Computed values

At the r2SCAN level, SrIr2GaSi in I4mm shows a B_0 of 106 GPa.
At the r2SCAN level, LaHfRh in P4/nmm shows a B_0 of 91 GPa.
According to r2SCAN, Mn3Fe3Ga2 in Pmmm has a B_0 of 121 GPa.
At the r2SCAN level, Sr4N2IBr in R-3m shows a B_0 of 48 GPa.